Computed values

Compound, Symmetry, System, Method, Remark, Result
bare 4H-SiC(11-20), -, "Si atom (in SiH3; bonded to 3 H, and to C of the surface) of reacted SiH4 (split into SiH3 (on C) and H (on Si)), coverage 0.93 per nm²", r²SCAN ΔSCF on r²SCAN+rVV10 geometries, "its lab check passed, but had no case like this; other products may be lower", "Si 2p3/2 BE (vs. E_vac of the adsorbate-free surface, one-point calibration to experiment) 106.50 eV; Si 2p3/2 CLS relative to the substrate component 0.96 eV; Si 2p3/2 core-level shift excluding final-state screening, relative to the same line of the substrate 0.65 eV; ΔBE_final(Si 2p3/2) vs. substrate peak 0.31 eV"
third intermediate in the aqueous cleavage of the Si-O bond of SiF3-OSiH3 (a cluster model of SiO2) by acid hydrolysis with H3O⁺, -, "6 further explicit waters, etchant at 1 mol/L, associative path; at this point: adduct", ωB97M-V/SMD//B3LYP-D4, -, Wiberg bond index (WBI) for the Si-O bond to the departing group 0.42; IAO charge on the central Si atom 2.03 e; leaving O atom charge (IAO) -0.87 e
Co diffusion along the Σ13 (320)[001] symmetric tilt grain boundary in fcc Cu, -, -, r2SCAN meta-GGA, this method missed its lab check; may depend on the cell's width, "activation energy for migration of the Co–vacancy pair on Cu sites along [2-30] 0.67 eV; Co interstitial/interstitialcy migration energy, [2-30] direction 1.41 eV"
molybdenum phosphide, "P-6m2, No. 187", migration of the magnesium interstitial, PBEsol on r²SCAN geometries, not checked against measurements, migration barrier within the (001) plane 0.93 eV; migration energy for three-dimensional diffusion 1.50 eV; dissolution energy of Mg at the rate-limiting saddle point (reference: bulk magnesium) 6.95 eV
"AlN(0001), with three F for every four top Al atoms", -, "F atom (bonded to 2 Al of the surface) of reacted CF2 (split into C (on Al and N) and 2 × F (on Al)), coverage 1.00 per nm²", r²SCAN ΔSCF on r²SCAN+rVV10 geometries, not checked against measurements; the slab has an unscreened polarization field; other products may be lower, "F 1s BE shift (reference: F attached to C in CF2 vapor) -1.51 eV; F 1s CLS in the initial-state approximation, relative to F bonded to C in isolated CF2 molecules 0.69 eV; final-state relaxation contribution to the F 1s chemical shift from fluorine bonded to carbon in the free CF2 molecule -2.20 eV"
molybdenum disilicide, "I4/mmm, No. 139", molybdenum self-interstitial (Mo_{i}), RPBE + transition-state theory with r²SCAN vibrations, the same calculation in r2SCAN missed its lab check on diffusion in compounds; its lowest form is Mo on Si's site plus Si interstitial; a lower path may exist, log10 of the defect diffusion coefficient along the c axis in cm²/s at 300 °C -20.8
boron arsenide, "F-43m, No. 216", "in uniaxial strain normal to (111), lateral lattice held", r2SCAN meta-GGA, -, dilatation at 16.5% applied strain in tension 16.5 %; dilatation at 18% applied strain in tension 18.0 %
gas-phase ligand-exchange reaction Pt(CH3)2(CO)2 + AlH3 → PtH(CH3)(CO)2 + AlH2(CH3), -, -, ωB97X-D3(BJ), -, d(Pt-C) for the reacting bond of reactant 1 2.09 Å; Pt–C Mayer bond order in the first reactant (reacting bond) 0.88; Hirshfeld charge q_Pt in reactant 1 0.27 e; d(Al–H) of the reacting bond in the second reactant 1.59 Å; Mayer bond order of the reacting Al-H bond in the second reactant 0.95; Hirshfeld charge at the Al center of the second reactant 0.49 e